Calculated properties

transition-state theory on r2SCAN+rVV10 run on SrTiO3 in the amorphous state, reaction Sr-O + NH3 → Sr-NH2 + H-O of one molecule with one Sr-O bond, at one 2.79 Å bond picked as typical, with the attacked Sr bonded to 8 O, and the leaving O to 3 Ti and 2 Sr at angles of 75°, 83°, 88° and 161° to the bond (remark: not checked against measurements; a learned potential made the glass; other bonds change too; the search is unsure in glasses with a metal; the attacked bond doesn't fully break; no tunnelling or back reaction) finished: log10 of the rate constant in s⁻¹ (once the molecule is beside the bond, 400 °C) = 10.1, log10 of the rate per bond in s⁻¹ (in equilibrium with the gas at 1 bar, 400 °C) = -7.6, log10 of the rate constant in s⁻¹ (once the molecule is beside the bond, 900 °C) = 11.6, log10 of the rate per bond in s⁻¹ (in equilibrium with the gas at 1 bar, 900 °C) = -2.3
r²SCAN run on Si3Ge (P-4m2) doped with boron to 3.8×10²⁰ cm⁻³ (1.04% of the silicon sites), ordered alloy, periodic array of neutral dopants, site next to 4 Si, undoped r2SCAN lattice, site symmetry -42m, no SOC (remark: not checked against measurements; another form is close in energy, and other methods may prefer it) finished: Fermi level below the valence band edge (undoped host with as many holes in jellium) = 0.187 eV
HSE06 (partly with r2SCAN force constants) + T-matrix and Boltzmann transport run on zinc oxide ZnO, Ni_i, q = +2, S = 2/2, without phonon–carrier scattering, n_def = 1×10²⁰ cm⁻³ (remark: the same calculation in r2SCAN missed its lab check on dopants that give free carriers; the defect's scattering is probably a little low; leaves out scattering by the defect's spin or reorientation) finished: lattice thermal conductivity at 300 K (perpendicular to c) = 33.4 W/(m K), lattice thermal conductivity at 300 K (along c) = 33.9 W/(m K)
binary-encounter-Bethe (BEB) theory on G0W0 levels//ωB97X-D3(BJ) run on gaseous InH3(PMe3), name: trihydrido(trimethylphosphine)indium (remark: this method missed its lab check) finished: peak total electron-impact ionization cross section = 19.0 Å²
rev-vdW-DF2 run on CH3CHNCH3 adsorbed on Al/Cu-terminated η2-CuAl(001) (axes b < c < a) finished: zero-point energy change on adsorption = 0.04 eV, net Bader charge on the adsorbate = -1.52 e, work function change on adsorption (one adsorbate per 1.23 nm²) = -0.23 eV, highest harmonic wavenumber of the adsorbate = 2981 cm-1
ωB97X-D3(BJ) run on gas-phase oxidative addition Rh(C2H4)2(acac) + HBr → RhH(C2H4)2(acac)Br, acac: acetylacetonate finished: Hirshfeld charge on the Rh in the product = 0.41 e
HSE06 run on wurtzite GaN (P63mc), Ca on Ga's site next to Sn on Ga's site, charge +1, spin 1/2, about C1 symmetry, nucleus: Ga with 4 N at 1.93 to 1.95 Å, 4.65 Å from the atom with the most spin (remark: the isotropic part lacks core polarization) finished: principal ⁶⁹Ga hyperfine value (smallest in size) = -2.38 MHz, principal ⁶⁹Ga hyperfine value (middle in size) = -11.8 MHz, principal ⁶⁹Ga hyperfine value (largest in size) = -12.1 MHz
rev-vdW-DF2 run on Ru(acac) adsorbed on Al/Ru-terminated RuAl(110), acac: acetylacetonate finished: longest C-O bond length within the adsorbate = 1.38 Å, Ru-O bond length within the adsorbate = 2.02 Å
PBEsol on rescaled r2SCAN geometries run on an extra O atom in amorphous Ni60Nb40, mean over cells, most stable site half filled in equilibrium with ideal triplet O2 gas (remark: not checked against measurements; a most stable site has a host atom moved to another place, and a lower one may have been missed; a learned potential made the glass) finished: log10 of the gas pressure in bar (25 °C) = -111.0, log10 of the gas pressure in bar (100 °C) = -86.8, log10 of the gas pressure in bar (400 °C) = -44.1
PBE0-D3(BJ)/SMD//B3LYP-D4 run on aqueous cleavage of the Zn-O bond of Zn(OH)(H2O)2-OSn(OH)3 (a cluster model of an oxide of In, Ga, Zn or Sn, such as IGZO or ITO) by H2O2 (keeping its O-O bond), microsolvated by 3 extra waters, 1 mol/L etchant, metal binds the entering ligand first (remark: this method missed its lab check; in ωB97M-V/SMD it lies below a neighboring minimum, so is no barrier from that side; includes the metal's uptake of water; the metal may hold too few waters; forms with a further bridge, which can be much lower, were left out) finished: Gibbs energy of the second transition state relative to the separated reactants (H transfer, 25 °C) = -78.2 kJ/mol
r²SCAN run on amorphous In-Ga-Zn oxide (In:Ga:Zn = 1:3:6), Zn atom (neighbours O at 1.90, 1.93 and 2.08 Å; H at 1.68 Å; nearest metal Ga at 3.05 Å; 1.68 Å from the defect) at an O vacancy with one H 4.0 Å away (charge -1; as H on metal; the missing O was bonded to 2 Ga and 2 Zn; the metals nearest to the vacant site are Ga at 1.3 Å, Zn at 1.8 Å, Zn at 2.0 Å, Zn at 3.1 Å and Ga at 3.6 Å) (remark: not checked against measurements; a learned potential made the glass; metals trap two of the electrons, and in HSE06 such forms are almost never as stable as charge +1; includes a lasting rearrangement of the glass; without the cell's charged background, about 0.2 eV higher per unit of positive charge; with the core hole its sign may differ) finished: initial-state Zn 1s binding-energy shift (relative to its element's mean in the defect-free film) = 0.02 eV, initial-state Zn 1s binding-energy shift (relative to the same atom without the defect) = 0.34 eV
r2SCAN+rVV10 run on initially pristine α-Al2O3(1-102) after substitution of 2 Cl for each of 6.6 O atoms per nm², surface unit cell of 1.22 nm² (remark: a rebuilt layer, which a real surface needn't reach; from a provisional projection) finished: mean Cl-Al ICOHP (added Cl bonded to 1 Al) = -6.91 eV, mean Cl-Al bond order ICOBI (added Cl bonded to 1 Al) = 0.81
optB88-vdW//rev-vdW-DF2 run on reaction TiCpCl3* → Ti(cyclo[CCHCHCHCH])Cl3* + H* on Al-terminated γ-TiAl(110) precovered with 6.6 H per nm², 1.37 nm² surface supercell (remark: the same calculation in rev-vdW-DF2 missed its lab check on clean surfaces' barriers; the layer has a lower arrangement that the search missed; counts from the reactant's rearranged layer; the top may be too high, as its layer is in a higher form than the reactant's) finished: energy of the transition state relative to the gas-phase reactant = -0.60 eV
LAK on r2SCAN geometries run on heavily sulfur-doped BP (F-43m, 2.7×10²¹ dopant atoms/cm³ on 6.25% of the phosphorus sites), regularly spaced neutral dopants, constrained to the pristine r2SCAN cell, no SO coupling (remark: not checked against measurements) finished: number of free electrons per dopant = 1
DD-PBE0 on HSE06 geometries run on hafnium zirconium oxide HfZrO4 (Pc, No. 7), Pt_Hf, polar orthorhombic phase, Hf and Zr in alternate (001) planes, charge -3, spin 1/2, about C1 symmetry, nucleus: O with 2 Zr at 2.05 to 2.19 Å and 1 Hf at 2.15 Å, 2.64 Å from the atom with the most spin (remark: this charge is never the stable one) finished: isotropic ¹⁷O hyperfine coupling a = -37.2 MHz, axial ¹⁷O hyperfine coupling b (A∥ = a + 2b) = -14.5 MHz, net spin on the atom (in its Voronoi cell) = 0.098 electrons
r2SCAN+rVV10 run on Hf0.5Zr0.5O2 (orthorhombic, Pca21, polar) with 6.25% of the anions replaced by Se, zero external stress, single Hf16Zr16O60Se4 SQS cell, concerted ferroelectric switching by O migration across the cation layers via Pbcm (remark: this method missed its lab check; real films switch at far lower fields) finished: intrinsic coercive field from the path's steepest slope (forward) = 7.9 MV/cm, intrinsic coercive field from the path's steepest slope (backward) = 6.5 MV/cm
HSE06+D3(BJ)//r2SCAN+rVV10 run on Nb_4 on clean monoclinic HfO2(-111), unreacted adsorbed state (remark: the same calculation in r2SCAN+rVV10 missed its lab check) finished: energy of the heaped or upright form less the flat-lying form = 0.38 eV
r2SCAN+rVV10 run on Ruddlesden-Popper Sr4Ti3O10 with Sr-site Ca substitution (x = 1/2 per formula unit), zero-stress geometry, space group P1, axes taken from the ideal Ruddlesden-Popper cell, a ≤ b (remark: not checked against measurements) finished: lattice constant a = 3.889 Å, lattice constant b = 3.892 Å, lattice constant c = 27.875 Å, volume per formula unit = 210.94 Å³, mean bond angle at the anions that join octahedra = 174.5 degrees, largest deviation of a cell angle from 90° = 0.1 degrees
r2SCAN on HSE06 geometries run on monoclinic ZrO2 (P21/c), Co on Zr's site, charge 0, spin 5/2, about C1 symmetry, nucleus: Zr with 7 O at 2.05 to 2.26 Å, 3.8 Å from the atom with the most spin (remark: not checked against measurements) finished: quadrupole coupling eQVzz/h of ⁹¹Zr = -29.0 MHz
r2SCAN with HSE06 band edges run on yttrium aluminum nitride YAl3N4 (Cm, No. 8), K_Y, chemically ordered alloy (remark: such peaks were too low in GaN) finished: emission peak if radiative (hole capture at charge -2) = 1.46 eV
transition-state theory on RPBE with r2SCAN+rVV10's prefactor run on lone Al ad-atom on Ag(110) (remark: the same calculation in r2SCAN+rVV10 missed its lab check on barriers; the prefactor is assumed, and may be tenfold off) finished: rate per path of exchange with a surface atom (25 °C) = 3.6e+10 s⁻¹, rate per path of exchange with a surface atom (100 °C) = 8.8e+10 s⁻¹
RPBE//r2SCAN+rVV10 run on hydrogen-passivated Ge(100)-2×1 surface with one hydrogen atom on each dimer atom, etch step (*Ge)2(*GeH)GeF + HF(g) + H2O(g) → (*Ge)2GeF2 + *GeH2 + H2O(g) (HF breaking the Ge-Ge dimer bond, with H2O as the proton's relay), 1.28 nm² supercell (remark: not checked against measurements) finished: co-adsorption energy of both molecules before reaction (negative if bound) = -0.23 eV
LC-ωPBE-D3(BJ)/SMD//B3LYP-D4 run on aqueous Ga-O scission with the HF/H3O⁺ pair as the etchant (GaF2(H2O)-OGa(OH)2(H2O) cluster for Ga2O3), microsolvated by 3 additional H2O, c(preassociated etchant) = 1 mol/L, entering ligand first adds to the metal center (remark: this method missed its lab check; includes the metal's uptake of water; the metal may hold too few waters; forms with a further bridge, which can be much lower, were left out) finished: Gibbs energy of the reactant complex relative to the separated reactants (25 °C) = -45.9 kJ/mol, Gibbs energy of the first transition state relative to the separated reactants (Ga-F forms and H transfer, 25 °C) = -36.1 kJ/mol, Gibbs energy of the first intermediate relative to the separated reactants (with the bond whole and a new group other than water on the metal, 25 °C) = -59.9 kJ/mol, Gibbs energy of the second transition state relative to the separated reactants (H transfer, 25 °C) = -20.1 kJ/mol, Gibbs energy of the second intermediate relative to the separated reactants (with the bond whole and a new group other than water on the metal, 25 °C) = -22.5 kJ/mol, Gibbs energy of the third transition state relative to the separated reactants (Ga-O breaks and H transfer, 25 °C) = -13.5 kJ/mol
PBEsol ΔSCF on r2SCAN+rVV10 geometries run on α-cristobalite SiO2(101) slab terminated by 2.4 Me3SiO and 2.4 OH groups per nm² of surface, Si atom (in F2Si; bonded to 2 F, and to C and Si of the surface) of reacted SiF2 (turned into CH3F2Si (with CH3 from the slab, on Si)), surface coverage 0.61 nm⁻² (remark: its lab check passed, but had no case like this; one of several forms of this termination; other products may be lower) finished: core-level Si 2p3/2 binding energy (from the vacuum level of the adsorbate-free surface, calibrated to one measured line) = 106.84 eV, core-level Si 2p3/2 binding-energy shift (relative to the substrate's own line) = -0.74 eV
GGA-PBEsol run on rock-salt MgO with 1 Al and 1 Li on Mg sites in a 16-formula-unit supercell, lowest-energy configuration found, zero stress, space group I4/mmm, pseudocubic axes with a ≤ b ≤ c (remark: the same calculation in PBEsol on the r2SCAN+rVV10 structure missed its lab check) finished: optical permittivity along a = 3.17, optical permittivity along b = 3.17, optical permittivity along c = 3.17
optB86b-vdW run on multilayer MoS2 with 4 layers arranged as AbA–BcB–CaC–AcA, stacking listed bottom to top, anions in uppercase (remark: not checked against measurements; this method probably binds layers somewhat too strongly) finished: interlayer binding energy (per interface) = 25.26 meV/Å²
r²SCAN run on Mn-substituted InGaZnO4 (R3m, 11.1% of the In sublattice, 1.4×10²¹ cm⁻³), Ga–Zn layer-segregated crystal, periodically repeated neutral dopant, fixed undoped r2SCAN cell, mirror-only (m) site (remark: not checked against measurements) finished: magnetic moment per dopant = 4 μB
r2SCAN on HSE06 geometries run on 4H-SiC (P6_3mc, No. 186), complex formed by substitutional Mg on the Si site and substitutional vanadium on the Si site, 4H polytype, charge +1, spin 1, on the hexagonal site of Si and the quasi-cubic site of Si, about Cs symmetry, nucleus: C with 4 Si at 1.88 to 1.90 Å, 2.9 Å from the atom with the most spin, mean of 2 alike finished: net spin on the atom (in its Voronoi cell) = 0.060 electrons
rev-vdW-DF2 run on bare (101) surface of anatase TiO2, ordered monolayer of the sulfonic acid C10H5F17O3S (R-SO3H → RSO3* + H*, R = 1H,1H,2H,2H-perfluorodecyl, H* on a surface anion), molecular coverage 2.07 nm⁻², 2 per periodic cell finished: number of gauche bonds in the tails = 1 per cell, mean number of bonds to the surface = 2 per molecule, mean bond length from the molecule's O to the surface's Ti = 2.13 Å
RPBE at r2SCAN's lattice run on aluminum arsenide AlAs, V_Al–H_i center, charge 0, C3v symmetry, local vibrational mode: the 2nd highest of 2, a bend or wag of H across its bond to As, 2-fold degenerate (remark: the ground state's spin is unsure) finished: harmonic wavenumber (64-site cell, one k-point) = 516 cm-1
BEEF-vdW on rev-vdW-DF2 geometries run on clean Mo(110) single-crystal surface, ordered monolayer of the carboxylic acid C12H25NO2 (R-COOH → RCOO* + ½ H2, R = 11-aminoundecyl), molecular coverage 3.58 nm⁻², 1 per periodic cell (remark: not checked against measurements; a carboxylate has bent over, and binds through its carbon too) finished: reaction energy per molecule (from the uncoated surface and the gas, negative if favourable) = -2.57 eV
GGA-PBEsol run on gallium arsenide GaAs, P_i, q = -1 (remark: from a small supercell, whose images affect the defect strongly) finished: distance from P to Ga (the 3rd nearest Ga) = 3.00 Å, stretching force constant between P and Ga (the 3rd nearest Ga) = 0.9 eV/Å², distance from P to As (the 2nd nearest As) = 3.05 Å, stretching force constant between P and As (the 2nd nearest As) = 1.3 eV/Å², distance from P to As (the 3rd nearest As) = 3.21 Å, stretching force constant between P and As (the 3rd nearest As) = 1.2 eV/Å²